DFT results

crystal  case  method  remark  result
bare rutile SnO2(110)  ordered monolayer of the amine C10H6F17N (R-NH2 → RNH2*, R = 1H,1H,2H,2H-perfluorodecyl), molecules packed at 2.33 per nm², 1 to a cell  rev-vdW-DF2  sensitive to the slab's thickness  tail gauche bond count 0 per cell; average number of molecule–surface bonds 1 per molecule; molecule–substrate bond length d(N–Sn) 2.28 Å
GaN(0001), with three F for every four top Ga atoms  reaction Ga* + F* + C2H6(g) → Ga(C2H5)* + HF(g) at a top Ga atom (originally bonded to 3 N and 3 F), 1.40 nm² cell  RPBE//r²SCAN+rVV10  not checked against measurements; the polar slab has an unscreened field  ΔE_rxn for the ligand-uptake step 1.21 eV